With r2SCAN, we obtain for SnGeSi (space group P3m1) a lattice parameter a of 4.179 Å and a cell parameter along the c axis of 20.42 Å.
With PBEsol, we obtain for Li2Co3NbO8 (space group R-3m) a lattice parameter a of 5.769 Å and a cell parameter along the c axis of 13.80 Å.
With PBEsol, we obtain for Bi_Ge (site 2 of 7) in Ge7C (space group P3m1) (Bi doping level: 3.57%) a lattice parameter a of 3.873 Å, a cell parameter along the c axis of 12.75 Å, an average bond length at the dopant site (4 nearest neighbors) of 2.650 Å and a ΔV/V (per-atom volumes) of 2.848 %.
Calculations on CdZnSiO4 (space group I212121) with PBEsol yield a lattice parameter a of 6.705 Å, a unit cell dimension b of 7.026 Å, a cell parameter along the c axis of 7.418 Å, a mass per unit volume of 5.129 g/cc, an average nearest-neighbor distance ⟨d_NN⟩ of 1.768 Å and an average distance from Cd to its 4 nearest neighbors of 2.169 Å.
With PBE, we obtain for As substituting for P in LaFe4P12 (space group Im-3) (1 in 24) a lattice parameter a of 7.850 Å, an average bond length at the dopant site (4 nearest neighbors) of 2.370 Å and a ΔV/V (per-atom volumes) of 0.879 %.
With PBEsol, we obtain for Ag_Cu in CuS (space group P42/mmc) (on 1 of 16 sublattice sites) a lattice parameter a of 3.449 Å, a cell parameter along the c axis of 5.957 Å, an average bond length at the dopant site (4 nearest neighbors) of 2.456 Å and a ΔV/V (per-atom volumes) of 1.389 %.
Calculations on MgCdTe2 (space group P3m1) with PBEsol yield a lattice parameter a of 4.565 Å, a cell parameter along the c axis of 7.449 Å, a mass per unit volume of 4.841 g/cc, an average nearest-neighbor distance ⟨d_NN⟩ of 2.791 Å and a separation of the closest pair of atoms of 2.783 Å.
Calculations on BaIn4 (space group I4/mmm) with PBEsol yield a lattice parameter a of 4.945 Å, a cell parameter along the c axis of 12.01 Å, a mass per unit volume of 6.748 g/cc, an average nearest-neighbor distance ⟨d_NN⟩ of 3.053 Å and a separation of the closest pair of atoms of 2.803 Å.
With PBE, we obtain for WMoN2 (space group P63/mmc) a lattice parameter a of 2.857 Å and a cell parameter along the c axis of 11.53 Å.
Calculations on a (100) film of NaAlSi (about 8 Å thick) with PBEsol yield a lattice parameter a of 4.103 Å, a unit cell dimension b of 7.297 Å, an average nearest-neighbor distance ⟨d_NN⟩ of 2.689 Å and a separation of the outermost nuclei along the surface normal of 6.177 Å.
Calculations on In substituting for Ta in TaWS3Se (space group P3m1) (1 in 4) with PBE+D3(BJ) yield a lattice parameter a of 3.294 Å, a cell parameter along the c axis of 12.19 Å, an average bond length at the dopant site (6 nearest neighbors) of 2.581 Å and a ΔV/V (per-atom volumes) of 2.305 %.
With PBE+D3(BJ), we obtain for S substituting for Se (site 6 of 6) in Ga4TeSe3 (space group P3m1) (1 in 18) a lattice parameter a of 3.852 Å, a cell parameter along the c axis of 32.18 Å, an average bond length at the dopant site (3 nearest neighbors) of 2.399 Å and a ΔV/V (per-atom volumes) of -0.456 %.
Calculations on ordered AlP0.5Sb0.5 (space group Ima2) with PBE yield a lattice parameter a of 8.297 Å, a unit cell dimension b of 8.315 Å and a cell parameter along the c axis of 11.71 Å.
With PBE, we obtain for Rh_Fe in CoFe (space group R-3m) (on 1 of 16 sublattice sites) a lattice parameter a of 2.543 Å, a cell parameter along the c axis of 12.28 Å, an average bond length at the dopant site (12 nearest neighbors) of 2.554 Å and a ΔV/V (per-atom volumes) of 1.144 %.
With PBE+D3(BJ), we obtain for Al_Sn (site 4 of 4) in ordered SnS1.25Te0.75 (space group Cm) (Al doping level: 12.5%) a lattice parameter a of 25.42 Å, a unit cell dimension b of 3.711 Å, a cell parameter along the c axis of 6.578 Å, an average bond length at the dopant site (6 nearest neighbors) of 2.543 Å and a ΔV/V (per-atom volumes) of -2.004 %.
With PBEsol, we obtain for In_Mg (site 2 of 2) in Mg3B2O6 (space group Pnnm) (on 1 of 12 sublattice sites) a lattice parameter a of 4.552 Å, a unit cell dimension b of 5.489 Å, a cell parameter along the c axis of 8.400 Å, an average bond length at the dopant site (6 nearest neighbors) of 2.321 Å and a ΔV/V (per-atom volumes) of 2.840 %.